Simulation summary

crystal, space group, functional, remark, highest zone-center phonon frequency [cm-1]
Al5PAs3Sb, R3m, DFT-r2SCAN, without LO-TO splitting, 437